bare Ni(111) surface, ordered monolayer of the carboxylic acid C13H23F3O2 (R-COOH → RCOO* + ½ H2, R = 12,12,12-trifluorododecyl), coverage 3.21 molecules nm⁻², 1 per surface cell by rev-vdW-DF2 => number of gauche bonds in the tails 0 per cell, mean number of bonds to the surface 2 per molecule, mean bond length from the molecule's O to the surface's Ni 1.94 Å
bare Al(111) surface, ordered monolayer of the phosphonic acid C11H23O3P (R-PO(OH)2 → RPO3H* + ½ H2, R = undec-10-enyl), coverage 4.15 molecules nm⁻², 2 per surface cell by rev-vdW-DF2 => number of gauche bonds in the tails 0 per cell, mean number of bonds to the surface 2 per molecule, mean bond length from the molecule's O to the surface's Al 1.94 Å
bare GeO₂(110) in the rutile structure, ordered monolayer of the phosphonic acid C8H19O3P (R-PO(OH)2 → RPO3H* + H*, R = octyl, H* on a surface anion), coverage 4.2 molecules nm⁻², 3 per surface cell by rev-vdW-DF2 (remark: sensitive to the slab's thickness; not every molecule is bonded to the surface; a proton has passed between the heads, so the equation gives their average form) => number of gauche bonds in the tails 0 per cell, mean number of bonds to the surface 1.33 per molecule, mean bond length from the molecule's O to the surface's Ge 1.94 Å